sulvanite-type Cu3VTe4 (space group P-43m) was studied in DD-RSH-CAM with spin-orbit coupling, where its calculated excess of the least direct gap over the band gap by DD-RSH-CAM equals 0.28 eV.
Ag2MgSiTe4 (space group I-42m) was studied in DD-RSH-CAM with spin-orbit coupling, where its calculated excess of the least direct gap over the band gap by DD-RSH-CAM equals 0.00 eV.